Gallium vacancy migration in wurtzite GaN (3- charge state) was studied in RPA+ on r2SCAN's orbitals (remark: not checked against measurements), where its barrier height for a single migration step of 3.18 Å (shortest jump length) equals 2.26 eV. Within DFT-HSE06, Hf migration by the interstitial mechanism in BAs (zinc-blende, charge 0) (remark: this method missed its lab check) is found to have a migration energy E_m for 3D transport of 2.29 eV. Within DFT-r2SCAN, Cu migration by the vacancy mechanism in Ru in P63/mmc (hcp, on Ru's site, paired with a vacancy of Ru) is found to have a migration barrier for 3D percolation of 2.10 eV, an energy of the highest saddle point for an impurity jump of 1.29 eV, a diffusivity activation energy E_A of 4.75 eV, an E_f^vac of 2.89 eV and a solute–vacancy binding energy E_b (E_b > 0 for attraction) of 0.24 eV. Within HSE06 on a learned potential's paths, oxygen vacancy migration in orthorhombic perovskite LaYO3 (ion charge: -2, path: the easiest) is found to have a migration barrier of 0.45 eV. Ni migration by the interstitial mechanism in HfO2 (polar orthorhombic, charge +2, unpaired electrons: 2) was studied in DFT-r2SCAN (remark: this method missed its lab check), where its energy barrier to migration along [0 0 1] equals 2.24 eV. Within DFT-r2SCAN, interstitial aluminum (Al_i) diffusion in monoclinic ZrO2 (3+ charge state) (remark: this method missed its lab check) is found to have a diffusion barrier in the (1 0 0) plane of 2.29 eV. Within DFT-HSE06, Ta migration by the interstitial mechanism in ZnTe in F-43m (zinc-blende, charge +2, unpaired electrons: 3) (remark: The search reached its limit of time before it had tried every likely hop, so a lower path is likelier than usual; If the spin changes on the way, to 1 unpaired electrons, the barrier in r2SCAN could be as low as 1.74 eV) is found to have a migration barrier for 3D percolation of 2.01 eV. Within DFT-HSE06, interstitial arsenic (As_i) diffusion in orthorhombic YF3 in Pnma, orthorhombic (1- charge state) is found to have a migration barrier for 3D percolation of 0.95 eV. B migration by the interstitial mechanism in GeO2 in P3121 (α-quartz, charge +3) was studied in DFT-r2SCAN (remark: r2SCAN's barrier changed by +0.32 eV from the smaller supercell to the larger, so it may not be converged in the cell's size), where its migration energy (E_m) parallel to [0 0 1] equals 0.91 eV and its upper limit of the migration energy for three-dimensional diffusion equals 1.19 eV. Interstitial sulfur (S_i) diffusion in 3C-SiC (2+ charge state) was studied in RPA+ on r2SCAN's orbitals (remark: this method missed its lab check), where its migration energy E_m for 3D transport equals 2.36 eV. C migration by the interstitial mechanism in Al2O3 in R-3c (corundum, charge -2) was studied in DFT-HSE06, where its migration barrier for 3D percolation equals 2.08 eV. Within DFT-r2SCAN, interstitial bromine (Br_i) diffusion in zircon-type ZrSiO4 in I4_1/amd, tetragonal (1- charge state) (remark: In r2SCAN a form with the displaced host atom further from the guest, or the host further rearranged, lies up to 1.1 eV below the lowest compact form) is found to have a migration energy (E_m) parallel to [0 0 1] of 0.12 eV and an upper limit of the migration energy for three-dimensional diffusion of 1.18 eV. Interstitial nitrogen (N_i) diffusion in zinc-blende GaP in F-43m, cubic (1- charge state) was studied in DFT-HSE06, where its migration barrier for 3D percolation equals 2.06 eV. Within RPA+ on r2SCAN's orbitals, interstitial germanium (Ge_i) diffusion in wurtzite AlN (neutral charge state) (remark: this method missed its lab check) is found to have a diffusion barrier in the (0 0 1) plane of 1.14 eV. Within RPA+ on HSE06's orbitals, interstitial titanium (Ti_i) diffusion in wurtzite BeO (2+ charge state, unpaired electrons: 2) (remark: this method missed its lab check) is found to have a diffusion barrier in the (0 0 1) plane of 1.06 eV. Within DFT-HSE06, interstitial chlorine (Cl_i) diffusion in zinc-blende ZnSe in F-43m, cubic (1- charge state) is found to have a migration barrier for 3D percolation of 0.86 eV. Within DFT-HSE06, interstitial tantalum (Ta_i) diffusion in garnet Y3Al5O12 in Ia-3d, cubic (2+ charge state, unpaired electrons: 1) (remark: By the program's test, r2SCAN's top is a crossing of two electronic states, and not a smooth saddle) is found to have a migration barrier for 3D percolation of 1.81 eV. Interstitial indium (In_i) diffusion in bulk 2H-WSe2 in P6_3/mmc, hexagonal (1+ charge state) was studied in DFT-r2SCAN (remark: r2SCAN's barrier changed by -0.24 eV from the smaller supercell to the larger, so it may not be converged in the cell's size), where its migration energy in the (0 0 1) plane equals 1.43 eV. Within r2SCAN on a learned potential's paths, palladium vacancy migration in ScMg2Pd5 in I4/mmm, tetragonal (path: the easiest) is found to have a migration barrier of 0.86 eV. Within HSE06 on a learned potential's paths, interstitial barium (Ba_i) diffusion in BaBiO(BO3) in Pnma, orthorhombic (ion charge: 2, path: the easiest) is found to have a migration barrier of 0.20 eV. Within DFT-HSE06, Si migration by the vacancy mechanism in TiO2 in P42/mnm (rutile, on Ti's site, paired with a vacancy of Ti, charge -4) is found to have a migration barrier for 3D percolation of 1.68 eV and an energy of the highest saddle point for an impurity jump of 1.63 eV. Lead vacancy migration in tetragonal PbTiO3 in P4mm, tetragonal (ion charge: 2, path: the easiest) was studied in r2SCAN on a learned potential's paths, where its migration barrier equals 2.27 eV. Within DFT-HSE06, interstitial gallium (Ga_i) diffusion in ordered ferroelectric Hf0.5Zr0.5O2 in Pc, monoclinic (3+ charge state) is found to have a migration energy (E_m) parallel to [1 0 0] of 2.09 eV. Within DFT-r2SCAN, interstitial arsenic (As_i) diffusion in ordered crystalline InGaZnO4 (3+ charge state) (remark: this method missed its lab check) is found to have an energy barrier to migration along [0 1 0] of 1.50 eV.